First-principles data

- cubic double perovskite Pb2ScNbO6: SCAN hole eff. mass (directional harmonic avg.) 0.471 m₀